Calculated properties

We ran rev-vdW-DF2 on AsP3 in R3m and found that its average DOS within approximately ±0.4 eV of the Fermi level is 0.203 states/eV per atom.
We ran PBEsol+SOC on the (100) face of InPd2Np2 in P4/mbm (3.8 Å film) (remark: not the ground state) and found that its surface energy σ is 1.52 J/m^2.
We ran HSEsol on the (100) surface of Hf2Zr3Rh3 in Immm (5.1 Å film) and found that its work function Φ is 3.89 eV.
We ran DFT (r2SCAN) on Sn substituting for In in Mg3Pd4In2 in P-3m1 (1 in 8) and found that its a-axis length is 4.529 Å, its c-axis lattice parameter is 8.613 Å, its ⟨dNN⟩ (dopant site, 14-fold coordination) is 2.980 Å and its per-atom volume change ΔV/V0 is 0.057 %.
We ran DFT (PBEsol) on Pt3PdFe12 in Im-3m and found that its heat of formation is -0.01 eV/atom.
When a neutral cadmium vacancy (next to 4 S) in Cd3Pb3S4Se2 in Cm (36-atom cell) is calculated with r2SCAN0, the calculated energy gap between occupied and unoccupied states is 1.806 eV.
When the (100) face of OsK2RbO4 in I-4m2 (12.7 Å film) is calculated with DFT (PBEsol), the maximum atom-resolved spin moment is 0.512 μB.
When TaCaSr2O6 in C2/m is calculated with DFT (PBEsol), the cell volume per atom is 14.2 Å3/atom.
When Ni5Rh4Fe4 in P-1 is calculated with WC, the average DOS within approximately ±0.4 eV of the Fermi level is 1.073 states/eV per atom, the spin polarisation of the electronic states near the Fermi level is -20.30 % and the maximum atom-resolved spin moment is 2.873 μB.
Measurements on ZnTe (F-43m) find a band gap of 2.26 eV (cubic, 300 K). When cubic ZnTe is calculated with CAM-B3LYP, the calculated largest energy gap near the Fermi level is 4.794 eV and the calculated energy gap between occupied and unoccupied states is 4.794 eV.
When the (100) face of Sr2RaF6 in I4/mmm (4.2 Å film) is calculated with HLE16, the ionization potential (IP) is 8.51 eV.
When the (10-11) face of V6Ta7 in R-3m (12.9 Å film) is calculated with DFT (PBEsol), the average DOS within approximately ±0.2 eV of the Fermi level is 1.176 states/eV per atom.